formula & symmetry & functional & remark & result \\
\hline
Tb$_{6}$NiBr$_{10}$ & P-1, triclinic & r²SCAN+rVV10 & 4f levels left out & hydrostatic pressure coefficient of the energy gap -96.2 meV/GPa; theoretical dE_g/d ln V 2.17 eV; theoretical direct-gap volume deformation potential a$_{V}$ 2.32 eV; modulus of hydrostatic compression 22.6 GPa \\
Pu$_{3}$O$_{8}$ & Cmc2$_{1}$, orthorhombic & r²SCAN+U & - & distance between the nearest plutonium and oxygen atoms 1.85 Å \\